DFT results

Fe₂LaSi (space group #166) was studied in HSE06 (remark: doubtful: it includes the strain energy of another functional's geometry), where its formation energy from the elements equals -0.16 eV per atom.